Computed values

At the r²SCAN+rVV10 level, one Bi atom on a free-standing pristine WS2 monolayer with the trigonal prismatic 1H structure (adatom at its binding site) (remark: this method missed its lab check) shows a d⊥ from the sheet mid-plane of 4.69 angstrom.
At the LDA level, germanium-doped tetragonal-phase Hf0.5Zr0.5O2 (P42/nmc), doping level 6.25% of cation sites (coherent with the (111) plane of the polar phase at +2% biaxial strain, in its own most stable orientation, one SQS supercell (Hf15Zr15Ge2O64)) (remark: not checked against measurements; the tetragonal cell is distorted, and is tetragonal only on average) shows a pseudocubic lattice parameter, shortest axis of 5.016 angstrom, an intermediate pseudocubic lattice parameter of 5.072 angstrom and a longest pseudocubic lattice parameter of 5.164 angstrom.
At the LAK on r²SCAN geometries level, a Zn atom (bonded to 4 O; 3.83 Å from the defect) at interstitial H (charge -1; as H on metal; nearest metals Ga at 1.6 Å, Zn at 2.4 Å, Ga at 3.3 Å, Zn at 3.4 Å and Zn at 3.5 Å) in underdense amorphous InGaZnO4 of density 4.75 g/cm³ (remark: such values missed their lab check; a learned potential made the glass; usually not the lowest form at this charge) shows a C_Q(⁶⁷Zn) of 24.5 MHz.
According to rev-vdW-DF2, the band of the O-H stretch of weakly hydrogen-bonded OH bonded to Si (one mode per cell) at the reacting site before the step O-H* + HfCl4 → O-HfCl3* + HCl on amorphous SiO2 with 4.1 OH/nm² (simulation cell of 1.5 nm²) (remark: such values missed their lab check in r2SCAN+rVV10; one small patch, and a learned potential made the glass) has a wave number (harmonic) of 3598 cm^-1.